DFT results

Calculations on the reaction In-O-H* + ZrCl4 → In-O-ZrCl3* + HCl (next cycle's ligand exchange; following O-H* + InMe3 → O-InMe2* + CH4 and then O-InMe2* + H2O → O-InMe(OH)* + CH4 and then O-InMe(OH)* + H2O → O-In(OH)2* + CH4; the grafted In is bonded to one O and one OH of the surface) on hydroxylated α-cristobalite SiO2(101) (single silanols, 4.9 OH/nm²) (1.63 nm² supercell) with rev-vdW-DF2//r2SCAN+rVV10 (remark: not checked against measurements; the starting surface has a lower form) yield an adsorption energy before reaction (negative if bound) of -1.79 eV, a reaction energy (from the separated reactants to the separated products) of -0.42 eV, a reaction energy (from the separated reactants to the separated products, at the best site found) of -0.54 eV, a reaction energy (from the separated reactants to the adsorbed products, before desorption) of -0.69 eV and a desorption energy of the gaseous product of 0.28 eV.
Calculations on the etch step (*Ge)3GeBr + H2O(g) → (*Ge)2GeBr(OH) + *GeH (H2O breaking the Ge-Ge back bond) on Ge(111) covered by 1 ML H (one per top Ge atom) (1.25 nm² surface cell) with rev-vdW-DF2//r2SCAN+rVV10 (remark: not checked against measurements) yield an adsorption energy before reaction (negative if bound) of -0.20 eV and a reaction energy (from the separated reactants to the product) of 0.90 eV.
Calculations on the reaction Si-H* + WCl5 → Si-WCl4* + HCl (ligand exchange on a hydrogen-ended surface) on hydrogen-passivated Si(100)-2×1 surface with one H bonded to each dimer Si atom (1.18 nm² supercell) with HSE06-D3(BJ)//r2SCAN+rVV10 with a ωB97M-V cluster correction (remark: not checked against measurements) yield an adsorption energy before reaction (negative if bound) of -0.96 eV, a reaction energy (from the separated reactants to the separated products) of -0.43 eV, a reaction energy (from the separated reactants to the adsorbed products, before desorption) of -0.41 eV and a desorption energy of the gaseous product of -0.02 eV.
Calculations on the reaction N-H* + AlMe2Cl → N-AlMe2* + HCl (first ligand exchange) on β-Si3N4(0001) with respective NH2 and NH surface densities of 6.0 and 6.0 nm⁻² (1.50 nm² supercell) with r2SCAN+rVV10 (remark: not checked against measurements) yield an adsorption energy before reaction (negative if bound) of -1.80 eV, a reaction energy (from the separated reactants to the separated products) of 0.24 eV, a reaction energy (from the separated reactants to the separated products, at the best site found) of 0.14 eV, a reaction energy (from the separated reactants to the adsorbed products, before desorption) of -0.05 eV and a desorption energy of the gaseous product of 0.29 eV.